First-principles data

crystal	method	calculated minimum direct energy gap [eV]	experiment
beta-SiC	PBE0@PBE	6.384	smallest direct gap 6.0 eV (3C, 298 K)